Formula & Space group & System & Method & Result \\
\hline
TiSi2O6 & C222 & N substituting for O (next to 2 Si), 4.17% N & PBE+U & total spin magnetic moment of the cell 1 μ_B; maximum site-projected spin moment 0.810 μ_B \\
monoclinic Cd4 Mg1 Te6 Zn1 & Cm & indium substitutional on cadmium (site 4 of 4), 1 in 12 & MACE-MPA-0 (machine-learned potential) & ΔE$_{sub}$ 0.66 eV \\
Mg1 O3 Ti1 & - & film, in (0001) orientation,, about 9 Å thick, with Ge for the outermost Ti & HSE & ionization potential 8.31 eV \\
rhombohedral Ir1 Li1 O6 Sr3 & R$\bar{3}$c & - & GGA-PBEsol & a-axis lattice constant 9.566 Å; c-axis length 11.07 Å; volumetric mass density 6.338 g/cm3; mean NN distance 2.130 Å; mean interatomic distance between lithium and its 6 nearest neighbouring atoms 2.243 Å \\